1. Mo3NiC3 (Cmcm, no. 63): DFT-PBE formation enthalpy 0.20 eV per atom
2. ZrHfO4 (P2_1, no. 4): DFT-PBEsol (remark: doubtful: it includes the strain energy of another functional's geometry) formation enthalpy -3.56 eV per atom
3. CdPTe3 (C2/m, no. 12): PBE+D3(BJ) formation enthalpy -0.01 eV per atom
4. AlB3N2P2 (P-6m2, no. 187): vdW-DF-cx (remark: doubtful: it includes the strain energy of another functional's geometry) formation enthalpy -0.10 eV per atom
5. AuSn8Sb (C222, no. 21): SCAN (remark: doubtful: it includes the strain energy of another functional's geometry) formation enthalpy 0.07 eV per atom
6. TaW3S8 (Pmm2, no. 25): r2SCAN+D3(BJ) formation enthalpy -1.04 eV per atom
7. ZrWSe2Te2 (P2/m, no. 10): rVV10 (remark: doubtful: it includes the strain energy of another functional's geometry) formation enthalpy -0.45 eV per atom
8. WHfV2O8 (Cmmm): DFT (LDA) formation enthalpy -2.89 eV per atom
9. LaLiGa3 (I-4m2): DFT-PBEsol (remark: doubtful: it includes the strain energy of another functional's geometry) formation enthalpy -0.55 eV per atom
10. Mg2HgSe2S (Cmc21): DFT-PBEsol formation enthalpy -0.91 eV per atom
11. InGa2As3 (P6_3mc, no. 186): revPBE (remark: doubtful: it includes the strain energy of another functional's geometry) formation enthalpy -0.27 eV per atom
12. Nb2O5 (P2/m, no. 10): DFT (r2SCAN) formation enthalpy -2.92 eV per atom [experiment: formation enthalpy -2.812 eV/atom (high-temperature form, 298 K)]
13. HfZrTi2O8 (Pmm2): DFT-PBE (remark: doubtful: it includes the strain energy of another functional's geometry) formation enthalpy -3.26 eV per atom
14. Ga2TeS (Ima2): DFT-PBE formation enthalpy -0.33 eV per atom
15. ZrW2N3 (C2/m): WC (remark: doubtful: it includes the strain energy of another functional's geometry) formation enthalpy -0.63 eV per atom
16. Ti2Nb2MoC5 (R-3m, no. 166): DFT-PBE formation enthalpy -0.60 eV per atom
17. SrTaTe3 (P63/mmc): DFT-PBEsol formation enthalpy -0.68 eV per atom
18. MoMn (R-3m, no. 166): SevenNet-l3i5 (machine-learned potential) (remark: not the ground state) formation enthalpy 0.24 eV per atom
19. L12 TaRh3: PET-OMat-S (machine-learned potential) formation enthalpy -0.61 eV per atom
20. Sn3SiO8 (R-3, no. 148): vdW-DF-cx formation enthalpy -1.81 eV per atom
21. NaMoO3 (Pm-3m): DFT-PBEsol formation enthalpy -2.13 eV per atom
22. TiCuAl (I4mm, no. 107): DFT-PBEsol formation enthalpy -0.30 eV per atom
23. CoNi2Ge6 (Immm, no. 71): rSCAN (remark: doubtful: it includes the strain energy of another functional's geometry) formation enthalpy -0.10 eV per atom
24. NbIrSi (Pnma, no. 62): DFT (LDA) (remark: doubtful: it includes the strain energy of another functional's geometry) formation enthalpy -0.90 eV per atom